Calculated properties

According to r2SCAN, the LaSc₅Zn₄(110) surface (P4/mmm, no. 123) (7.0 Å thick) has a specific surface energy of 1.26 J m-2.
According to PET-OMAD-S (machine-learned potential), the (10-10) surface of Zr2In (P63/mmc) (8.7 Å film) has a specific surface energy of 1.78 J m-2.
According to r2SCAN, the Ti₄Ir₂Co(101̄1) surface (R3̄m, no. 166) (10.9 Å thick) (remark: doubtful) has a specific surface energy of 2.25 J m-2.
At the LDA level, the Rh₅Zn(101) surface (P4/mmm, no. 123) (7.8 Å thick) (remark: doubtful: it includes the strain energy of another functional's geometry) shows a specific surface energy of 2.78 J m-2.